DFT results

BaCaFe4O7 [No. 9] was studied in r2SCAN+U, where its isochoric specific heat capacity (298 K) equals 0.512 J/(g K).